DFT results

With DFT-LDA, we obtain for Sr substituting for Pb (6-fold site) in Pb3O4 in P42/mbc (1 in 12) (remark: doubtful) a net spin magnetization integrated over the cell of 0.181 μB and a maximum local spin moment of 0.013 μB.
With r²SCAN+D3(BJ)-ATM, we obtain for a neutral H-site vacancy (V_{H}) in rhombohedral SrAsH in R3m (48-atom cell) (remark: doubtful) a net spin magnetization integrated over the cell of 0.500 μB and a maximum local spin moment of 0.266 μB.
Calculations on a vanadium-on-Ge substitution in tetragonal zirconium orthogermanate in I4₁/a (1 in 8) with r²SCAN+rVV10 yield a net spin magnetization integrated over the cell of 1 μB and a maximum local spin moment of 0.793 μB.
With r2SCAN meta-GGA, we obtain for a neutral Sr-site vacancy (V_{Sr}) in tetragonal Sr₂MnTe₂F₂ in P-4m2 (28-atom cell) (remark: doubtful) a net spin magnetization integrated over the cell of 0.443 μB and a maximum local spin moment of 4.390 μB.